Formula & Space group & Method & Calculated bandgap energy [eV] \\
\hline
KNaSbAsF10 & P1 & HSE06 hybrid DFT & 4.74 \\
Sr10O(AsO4)6 & #174 & HSE06 hybrid DFT & 3.48 \\
Y3N2F3 & #166 & HSE06 hybrid DFT & 3.07 \\
Pb2ZnSeF4 & #44 & DD-r2SCANH with spin-orbit coupling & 3.66 \\
Li3In17N18 & #8 & HSE06 hybrid DFT & 0.82 \\
K6Au2PbO2 & #227 & HSE06 hybrid DFT & 0.22 \\
PbHf6O13 & #2 & r2SCAN meta-GGA & 3.29 \\
Cu2Si3O7 & #11 & r2SCAN+U+rVV10 & 2.65 \\
BiCuF8 & #12 & HSE06+D3 & 2.82 \\
Sn2B2O7 & C2/m & HSE06 hybrid DFT & 3.95 \\
BiAlO3 & Pmc21 & HSE06 hybrid DFT & 3.60 \\
Ba2TaSbO6 & #146 & HSE06 hybrid DFT & 3.66 \\